GdGaI [P-3m1]; r²SCAN+rVV10; density of states at the Fermi level with spin-orbit coupling 0.11 per eV per atom
monoclinic K$_2$PaNpS$_4$ [P2/m, No. 10]; r²SCAN+rVV10; density of states at the Fermi level with spin-orbit coupling 0.37 per eV per atom
Cu3CrTe3S [R3m]; DFT-r2SCAN; density of states at the Fermi level with spin-orbit coupling 0.28 per eV per atom
V4WAl [Cmmm]; DFT-r2SCAN; density of states at the Fermi level with spin-orbit coupling 0.91 per eV per atom; cohesive energy including spin-orbit coupling 5.07 eV per atom
orthorhombic Hg$_2$CdTeSe$_2$ [Cmc2$_1$, No. 36]; r²SCAN+rVV10; density of states at the Fermi level with spin-orbit coupling 0.00 per eV per atom
Y2In9Sn [P4/mmm]; DFT-r2SCAN; density of states at the Fermi level with spin-orbit coupling 0.46 per eV per atom
Sr2Rh3Sn [R-3m]; DFT-r2SCAN; density of states at the Fermi level with spin-orbit coupling 0.56 per eV per atom
orthorhombic Yb$_3$Ir$_3$Ga$_8$ [Immm, No. 71]; DFT-r2SCAN; density of states at the Fermi level with spin-orbit coupling 1.44 per eV per atom
tetragonal HfVSi [P4/nmm, No. 129]; DFT-r2SCAN; density of states at the Fermi level with spin-orbit coupling 0.39 per eV per atom; cohesive energy including spin-orbit coupling 5.89 eV per atom
rhombohedral Y$_4$AuZn$_2$Al [R$\bar{3}$m, No. 166]; DFT-r2SCAN; density of states at the Fermi level with spin-orbit coupling 0.57 per eV per atom
hexagonal Pt$_2$AsTe [P$\bar{6}$m2, No. 187]; DFT-r2SCAN; density of states at the Fermi level with spin-orbit coupling 0.58 per eV per atom
hexagonal Ta$_2$Zn$_3$Ge [P6$_3$/mmc, No. 194]; DFT-r2SCAN; density of states at the Fermi level with spin-orbit coupling 0.25 per eV per atom
K4La3PaS8 [R-3m]; r²SCAN+rVV10; density of states at the Fermi level with spin-orbit coupling 0.45 per eV per atom
HfZnAl4 [Cmmm]; DFT-r2SCAN; density of states at the Fermi level with spin-orbit coupling 0.35 per eV per atom; cohesive energy including spin-orbit coupling 3.85 eV per atom
orthorhombic SrPt$_5$As$_2$ [Immm, No. 71]; DFT-r2SCAN; density of states at the Fermi level with spin-orbit coupling 0.56 per eV per atom
CaCuMnTe3 [P21/m]; r²SCAN+rVV10; density of states at the Fermi level with spin-orbit coupling 0.36 per eV per atom